[PBE] cubic perovskite BaNbO₃ (space group Pm3̄m), neutral Ba vacancy (V_Ba), periodic cell with 40 atoms (remark: doubtful): electronic density of states near the Fermi level (within about 0.4 eV) = 0.228 states/eV per atom
[PBEsol] Mo (space group Im-3m), W substituting for Mo, 1 in 32: electronic density of states near the Fermi level (within about 0.4 eV) = 0.634 states/eV per atom
[LDA] MgNiO₂ (space group P4/mmm): electronic density of states near the Fermi level (within about 0.4 eV) = 0.427 states/eV per atom
[revPBE] Ga₂LiPd (space group Fm3̄m), Ge substitutional on Ga (Ge_Ga), 1 out of 16: electronic density of states near the Fermi level (within about 0.4 eV) = 0.262 states/eV per atom
[PBE] IrO2 (space group P42/mnm): electronic density of states near the Fermi level (within about 0.4 eV) = 0.492 states/eV per atom
[PBEsol] B₂LiRh (space group P6̄m2), C substitutional on B (C_B), 1 out of 12 (remark: doubtful: the average over energy may be far from the value at the Fermi level itself, and can even change the other way): electronic density of states near the Fermi level (within about 0.4 eV) = 0.365 states/eV per atom
[PBE] BiCuOTe (space group P4/nmm): electronic density of states near the Fermi level (within about 0.4 eV) = 0.140 states/eV per atom
[PBEsol] HfZr2N3 (space group P-3m1), Na substituting for Hf, 11.1% Na: electronic density of states near the Fermi level (within about 0.4 eV) = 0.280 states/eV per atom